{"compound": "ZnSrOS", "space_group": "Cmcm, no. 63", "method": "GGA-PBEsol", "conduction-band effective mass [m_0]": 0.25}
{"compound": "WMoZn6N8", "space_group": "Pm, no. 6", "method": "GGA-PBEsol", "conduction-band effective mass [m_0]": 1.45}
{"compound": "Pb4HfTiSn2O12", "space_group": "I4mm", "method": "PBEsol+U", "conduction-band effective mass [m_0]": 0.40}
{"compound": "Sn3S5Se", "space_group": "R3, no. 146", "method": "PBE+D3(BJ)", "conduction-band effective mass [m_0]": 0.37}
{"compound": "Ga8Te3SeS4", "system": "free-standing 2D crystal", "method": "r²SCAN", "conduction-band effective mass [m_0]": 0.22}
{"compound": "CdRb2ICl3", "space_group": "Immm, no. 71", "method": "GGA-PBE", "conduction-band effective mass [m_0]": 0.48}
{"compound": "ScInAlN3", "space_group": "P3m1", "method": "PW91", "conduction-band effective mass [m_0]": 0.52}
{"compound": "ZrHfSr2O6", "space_group": "I4/m, no. 87", "method": "GGA-PBE", "conduction-band effective mass [m_0]": 0.68}
{"compound": "Zn3SeTe2", "space_group": "P3m1, no. 156", "method": "RPBE", "conduction-band effective mass [m_0]": 0.11}
{"compound": "Mg3Se2S", "space_group": "Cmc2_1, no. 36", "method": "GLLB-SC", "conduction-band effective mass [m_0]": 0.26}
{"compound": "Sn2Pt2Se7S", "system": "sheet", "method": "LDA", "conduction-band effective mass [m_0]": 0.69}
{"compound": "Ge2Sb4Se3Te5", "space_group": "Cm, no. 8", "system": "free-standing 2D crystal, 1 layer", "method": "rev-vdW-DF2", "remark": "doubtful: the gap is so narrow that the bands may be inverted", "conduction-band effective mass [m_0]": 0.11}